DFT results

4H-silicon carbide, Pd_C defect, 4H polytype, hexagonal (h) C site, charge +2 by HSE06 (partly with r2SCAN force constants) + T-matrix (remark: not checked against measurements; the defect's scattering is probably a little low; a weak resonance can come from the cell's size; from a small supercell, whose images affect the defect strongly) -> phonon frequency at the scattering resonance 1.7 THz
cubic carbon [Fd-3m], Mo_C defect, charge -1, 1 unpaired electron by r2SCAN + T-matrix (remark: not checked against measurements; leaves out scattering by the defect's spin or reorientation; rough, as its electronic state depends on the k-points; the force constants are rough) -> phonon frequency at the scattering resonance 5.4 THz